compound & case & functional & remark & surface energy [J/m2] & expt. \\
\hline
zinc-blende MgO & (110) surface, film 8.2 angstroms in thickness & r²SCAN+D4 & doubtful: it includes the strain energy of another functional's geometry & 1.55 & MgO (Fm-3m): mean surface energy 1 J/m² (298 K, in vacuum) \\